{"compound": "TiN(111) ending in a complete oxygen layer at the would-be nitrogen sites, with every third O atom bonded to H", "system": "reaction O-H* + Zr(NMe2)4 → O-Zr(NMe2)3* + HNMe2 (with further changes of bonds; Zr(NMe2)4 = tetrakis(dimethylamido)zirconium), 0.93 nm² cell", "method": "RPBE//r2SCAN+rVV10", "remark": "not checked against measurements; other bonds change too; the gaseous product is hardly bound there", "adsorbed-product state energy with respect to the isolated reactants [eV]": 0.02}
{"compound": "a-HfO₂ slab with 6.7 surface OH per nm²", "system": "reaction [C4H9S]* + HfCpCl3 → Cl* + [C4H9S]Hf(C5H5)Cl2 (HfCpCl3 = trichloro(cyclopentadienyl)hafnium) at a full inhibitor layer of butanethiol (bound by BuSH + OH* → C4H9S* + H2O; 3.3 per nm²), 1.19 nm² cell", "method": "optB88-vdW//r2SCAN+rVV10", "remark": "not checked against measurements; in the adsorbed product the ligand only bridges to the surface; one patch of a glass that a learned potential made", "adsorbed-product state energy with respect to the isolated reactants [eV]": -0.66}
{"compound": "a-SiO₂ slab with 4.1 surface OH per nm²", "system": "reaction Mo(MeCp)(CO)2(NO) → Mo(MeCp)(CO)(NO)* + CO (Mo(MeCp)(CO)2(NO) = dicarbonyl(methylcyclopentadienyl)(nitrosyl)molybdenum) at a full inhibitor layer of bis(dimethylamino)dimethylsilane (bound by SiMe2(NMe2)2 + H* → SiC4H12N* + C2H7N; 2.1 per nm²), 1.45 nm² cell", "method": "rev-vdW-DF2//r2SCAN+rVV10", "remark": "not checked against measurements; one patch of a glass that a learned potential made; the slab has a lower form", "adsorbed-product state energy with respect to the isolated reactants [eV]": 1.69}
{"compound": "bare W(110) surface", "system": "reaction MoCl5 → MoCl4* + Cl* at a full inhibitor layer of octylphosphonic acid (bound by OctPO3H2 → PC8H18O3* + ½ H2; 5.4 per nm²), 1.48 nm² cell", "method": "r2SCAN+rVV10", "remark": "not checked against measurements; includes a rearrangement of the surface; the inhibitors move aside, over an unknown barrier", "adsorbed-product state energy with respect to the isolated reactants [eV]": -1.85}
{"compound": "bare Cu(111) surface", "system": "reaction [C6H6N]* + HfCp2Me2 → Me* + [C6H6N]Hf(C5H5)2Me (HfCp2Me2 = bis(cyclopentadienyl)dimethylhafnium) at a full inhibitor layer of aniline (bound by aniline → C6H6N* + ½ H2; 5.4 per nm²), less one molecule per cell,, 1.48 nm² cell", "method": "rev-vdW-DF2//r2SCAN+rVV10", "remark": "not checked against measurements; a surface atom is drawn up, over an unknown barrier", "adsorbed-product state energy with respect to the isolated reactants [eV]": 0.25, "ΔE_rxn (separated reactants → separated products) [eV]": 1.34}